Formula & Space group & System & Functional & Remark & Result & measured \\
\hline
ScSeS & C2/m & (001) surface plane, 15.1 Å film & PET-MAD-S 1.6 (machine-learned potential) & - & E_surf 0.4 J m-2 & - \\
CaMnCl4 & P2/m & sheet, 2 layers & r²SCAN & - & magnetic moment 0.8 Bohr magnetons per atom & - \\
Zr₂Cu₃AgSi₄ & C222 & - & GGA-PBEsol & doubtful: it relaxed to a cell whose proportions differ from the given one's by over 8% & mean atomic volume 15 Å³/atom & - \\
Sc4Ru3Si & P4/mmm & (110) surface, 9.1 Å film & optB88-vdW & doubtful: it includes the strain energy of another functional's geometry & E_surf 1.9 J m-2 & - \\
beta′-MoO₃ & - & - & r2SCAN+rVV10 & - & heat of formation -2.1 eV/atom & MoO3 (Pnma): formation enthalpy -180 kcal/mol \\
AsTe2 & C2/m & Cl substituting for Te (3-fold site), 1 in 24 & MACE-MPA-0 (machine-learned potential) & - & energy of substitution -0.9 eV & - \\
Ca2Pt3ZnSi4 & P-4m2 & neutral Zn-on-Si antisite (site 3 of 3), 40-atom cell & r²SCAN & - & density of states within about 0.4 eV of the Fermi energy 0.361 states/eV per atom & - \\
La₂IrRh₃Ga₄ & C222 & - & optB88-vdW & - & density of states within about 0.4 eV of the Fermi energy 0.509 states/eV per atom & - \\
Sc₄OsCl₄ & C2/c & (110) surface plane, 15.9 Å film & HSE & - & CBM depth below vacuum 2.3 eV & - \\
GdNi₄In & F-43m & - & PBEsol+DMFT & - & largest lasting magnetic moment of any d shell in the paramagnetic regime 0.090 μB; max. instantaneous d moment 1.014 μB; m*/m_band 1.491 & - \\
Pb₅ZnS₅Te & P1 & V_Pb× center (next to 3 S), 24-atom cell, from the pure elements & HSE & doubtful: it includes the strain energy of another functional's geometry & E_form 2.5 eV & - \\
NbW2S3Te3 & Cm & - & r²SCAN & - & density of states within about 0.2 eV of the Fermi energy 0.370 states/eV per atom & - \\
wurtzite CdO & - & (10-10) surface plane, 12.6 Å film & GGA-PBEsol & - & E_surf 0.8 J m-2 & CdO (Fm-3m): mean surface energy 0.5 J/m² (rough surface enthalpy from heat of dissolution of powder, heat of solution calorimetry) \\
WN2 & P6422 & (10-11) surface, 15.8 Å film & r2SCAN+D3(BJ) & - & calculated energy band gap 0.4 eV & - \\
Y₂Zn₆Ge₃ & P-62m & (10-10) surface plane, 12.9 Å film & SG4 & - & work function 3.7 eV & - \\
As₇P₅Te₁₂ & Cm & - & rVV10 & - & AsTe–PTe mixing energy (P-3m1 endmembers as reference) -0.418 meV atom⁻¹ & - \\
HgAs₂ & P-3m1 & (10-11) surface plane, 11.1 Å film & HSE & doubtful & work function 4.6 eV & - \\
TlCdSbCl₆ & P312 & (11-20) surface plane, 3.4 Å film & HSE & - & calculated energy band gap 3.2 eV & - \\
TiAl3-type TaPd₃ & - & Nb_Ta center, 1 in 9 & r2SCAN+rVV10 & - & density of states within about 0.4 eV of the Fermi energy 0.373 states/eV per atom & - \\
Nb₃S₄ & P6₃/m & - & HSE & doubtful: it includes the strain energy of another functional's geometry & heat of formation -1.3 eV/atom & - \\
YNi₄ZnSn₂ & R-3m & (11-20) surface plane, 10.5 Å film & LDA & - & density of states within about 0.2 eV of the Fermi energy 0.642 states/eV per atom & - \\
Rb₃KC₄O₄ & Amm2 & - & WC & doubtful: it includes the strain energy of another functional's geometry & heat of formation -0.8 eV/atom & - \\
CsB₃H₈ & Cmcm & C_B center (5-fold site), 1 in 18 & HSEsol & - & calculated energy gap between occupied and unoccupied states 2.450 eV; cell spin magnetic moment 1 μB; maximum site-projected spin moment 0.087 μB & - \\
Na₅InS₄ & P2₁/m & - & GGA-PBEsol & - & calculated direct band gap 1.976 eV & - \\
LuPdAs & P31m & neutral Pd interstitial, 27-atom cell, from the pure elements & PET-MAD-S 1.6 (machine-learned potential) & - & E_form 2.0 eV & - \\
Rb₂PbTe₂ & Ibam & V_Te× center, 30-atom cell, from the pure elements & r2SCAN+rVV10 & doubtful: it includes the strain energy of another functional's geometry & E_form 2.4 eV & - \\
Hf₃S₅Te & P31m & V_S× center (site 1 of 2), 27-atom cell, from the pure elements & optB88-vdW & doubtful: it includes the strain energy of another functional's geometry & E_form 4.2 eV & - \\
ilmenite LiNbO₃ & - & Sn_Nb center, 1 in 8 & LDA & - & calculated largest eigenvalue gap in the neighborhood of the Fermi level 3.525 eV; calculated energy gap between occupied and unoccupied states 0.000 eV & undoped LiNbO3 (R3c): band gap 4.0 eV (approximate) \\
La₅YAg₄ & P4/mmm & - & SevenNet-0 (machine-learned potential) & without LO-TO splitting & highest phonon wavenumber at q = 0 (without LO–TO splitting) 103 1/cm & - \\
KScRu2O6 & Imm2 & - & GGA-PBEsol & doubtful & arithmetic mean of the Voigt and Reuss shear moduli 65.81 GPa; E_VRH 177.4 GPa; ν (Hill average) 0.348; longitudinal sound velocity v_l (polycrystalline) 7.027 km/s; transverse elastic wave velocity in the polycrystal 3.395 km/s; Debye temperature from elastic wave velocities 509.1 K & - \\
Ag₄Zn & C2/m & (001) surface plane, 9.0 Å film & r²SCAN & doubtful & density of states within about 0.2 eV of the Fermi energy 0.288 states/eV per atom & - \\
Cs₂NaCrF₆ & Fm-3m & (110) surface plane, 12.2 Å film & HSEsol & - & maximum site-projected spin moment 2.588 μB & - \\